Calculated properties

With r2SCAN+rVV10, we obtain for vacancy-compensated 12.5 cation% Y-doped ZrO2 in the polar Pca21 structure (3.12% of O sites vacant, dopants grouped on neighbouring cation sites) (crossing pathway (O through the cation planes, via Pbcm), uniform ferroelectric switching in a Zr28Y4O62 supercell at zero stress) (remark: the polar phase is strongly distorted) an average anion displacement relative to the cations of 0.826 Å and an effective charge of an anion over its travel of -1.98 e.
With r2SCAN+rVV10, we obtain for polar orthorhombic HfO2 (space group 29) with cation-site Bi at 12.5% and compensating O vacancies on 3.12% of the O sublattice (unstressed, a single quasi-random Hf28Bi4O62 supercell, uniform P reversal in which polar and spacer layers trade places) an average anion displacement relative to the cations of 0.484 Å and an effective charge of an anion over its travel of -1.90 e.
Calculations on polar orthorhombic (Pca21) ZrO2 with Ca on 3.12% of the cation sites and Ta on 6.25% of the cation sites (zero stress, one Zr29Ta2CaO64 SQS supercell, coherent switching path through the t-phase) with r2SCAN+rVV10 yield an average anion displacement relative to the cations of 0.576 Å and an effective charge of an anion over its travel of -1.97 e.
Calculations on polar orthorhombic (Pca21) HfO2 with Ca on 3.12% of the cation sites and compensating vacancies on 1.56% of the O sites ((111) film at 0% biaxial strain, one quasi-random Hf31CaO63 cell, uniform polarization reversal with the polar and spacer layers swapping roles) with r2SCAN+rVV10 yield an average anion displacement relative to the cations of 0.545 Å and an effective charge of an anion over its travel of -1.95 e.
Calculations on wurtzite Zn0.67Mg0.33O with 8.33% Be on the cation sublattice (zero stress, single Zn28Mg16Be4O48 SQS, homogeneous polarization switching via the nonpolar h-BN-like phase) with r2SCAN+rVV10 yield an average anion displacement relative to the cations of 1.183 Å and an effective charge of an anion over its travel of -2.00 e.
Calculations on HfO2:(Nb,N) in the polar Pca2₁ phase, 3.12% cation-site Nb and 1.56% anion-site N (unstressed, a single quasi-random Hf31NbO63N supercell, uniform P reversal in which polar and spacer layers trade places) with r2SCAN+rVV10 yield an average anion displacement relative to the cations of 0.573 Å and an effective charge of an anion over its travel of -1.96 e.
With r2SCAN+rVV10, we obtain for Hf0.5Zr0.5O2 in the polar orthorhombic Pca2_1 phase (ε = +2% (biaxial), (001) film, Hf16Zr16O64 SQS supercell, uniform P reversal, spacer and polar layers trading places) an average anion displacement relative to the cations of 0.528 Å and an effective charge of an anion over its travel of -1.87 e.
With r2SCAN+rVV10, we obtain for Gd–Sc co-doped polar o-phase ZrO2 (Pca2_1) with Gd on 3.12% and Sc on 3.12% of cation sites, compensated by vacancies on 1.56% of O sites (zero stress, one Zr30GdScO63 SQS supercell, coherent switching path through the t-phase) an average anion displacement relative to the cations of 0.541 Å and an effective charge of an anion over its travel of -1.97 e.
With r2SCAN+rVV10, we obtain for calcium- and germanium-codoped wurtzite AlN, with 12.5% and 12.5% of cation sites occupied, respectively (zero stress, single Al36Ca6Ge6N48 SQS, homogeneous polarization switching via the nonpolar h-BN-like phase) an average anion displacement relative to the cations of 1.195 Å and an effective charge of an anion over its travel of -3.00 e.
With r2SCAN+rVV10, we obtain for polar orthorhombic Hf0.5Zr0.5O2 (space group 29) with cation-site Zn at 6.25% and compensating O vacancies on 3.12% of the O sublattice (unstressed, a single quasi-random Hf15Zr15Zn2O62 supercell, uniform P reversal in which polar and spacer layers trade places) an average anion displacement relative to the cations of 0.492 Å and an effective charge of an anion over its travel of -1.97 e.
Calculations on HfO2:Ce (Pca2₁, Ce on 6.25% of cation sites) ((111) film, +1% biaxial strain, Hf30Ce2O64 SQS cell, homogeneous polarization switching via the tetragonal phase) with r2SCAN+rVV10 yield an average anion displacement relative to the cations of 0.542 Å and an effective charge of an anion over its travel of -1.93 e.
Calculations on oxygen-deficient ferroelectric o-phase HfO2 (Pca2_1), uncompensated, O-site vacancy fraction 6.25% (Hf32O60 cell at zero stress, coherent polarization reversal in which polar layers become spacers and vice versa) with r2SCAN+rVV10 yield an average anion displacement relative to the cations of 0.577 Å and an effective charge of an anion over its travel of -2.06 e.
Calculations on polar orthorhombic (Pca21) HfO2 with 12.5% Ce on the cation sites, the dopants clustered on neighbouring sites (stress: 0, cell: Hf28Ce4O64, polarization switching: homogeneous, path: via tetragonal) with r2SCAN+rVV10 yield an average anion displacement relative to the cations of 0.534 Å and an effective charge of an anion over its travel of -1.93 e.
Calculations on Hf0.5Zr0.5O2:Ti (Pca2₁, Ti on 6.25% of cation sites) ((111) thin film, in-plane biaxial strain 0%, one Hf15Zr15Ti2O64 quasirandom supercell, homogeneous ferroelectric switching along the Pbcm path in which O²⁻ penetrates the cation planes) with r2SCAN+rVV10 yield an average anion displacement relative to the cations of 0.698 Å and an effective charge of an anion over its travel of -2.03 e.
With r2SCAN+rVV10, we obtain for ZrO2:Ti (Pca2₁, Ti on 6.25% of cation sites) ((111) thin film, in-plane biaxial strain -3%, one Zr30Ti2O64 quasirandom supercell, homogeneous ferroelectric switching along the Pbcm path in which O²⁻ penetrates the cation planes) an average anion displacement relative to the cations of 0.647 Å and an effective charge of an anion over its travel of -2.01 e.
Calculations on calcium- and zirconium-codoped wurtzite Al0.75Sc0.25N, with 2.08% and 2.08% of cation sites occupied, respectively (zero stress, single Al34Sc12ZrCaN48 SQS, homogeneous polarization switching via the nonpolar h-BN-like phase) with r2SCAN+rVV10 yield an average anion displacement relative to the cations of 1.088 Å and an effective charge of an anion over its travel of -3.00 e.